{"formula": "PdSSe", "sg": "P3m1", "case": "2D sheet, layer count 3", "xc": "r2SCAN+D3(BJ)", "DOS within ~0.2 eV of EF [states/eV per atom]": 0.325}
{"formula": "In₂MgRh₃(112̄0) slab", "sg": "P3̄m1", "case": "8.9-Å-thick slab", "xc": "HSE06 hybrid DFT", "DOS within ~0.2 eV of EF [states/eV per atom]": 0.313}
{"formula": "LaYGa2", "sg": "P4/mmm", "case": "neutral Y-on-Ga antisite, 32-atom cell", "xc": "r2SCAN meta-GGA", "avg. 1NN radial relaxation around the defect (+ outward, − inward) [Å]": 0.142, "largest atomic shift in the host crystal [Å]": 0.319}
{"formula": "Ni₂Si₂Zr(100) slab", "sg": "I4/mmm", "case": "5.6-Å-thick slab", "xc": "HSE06 hybrid DFT", "electron work function [eV]": 4.6}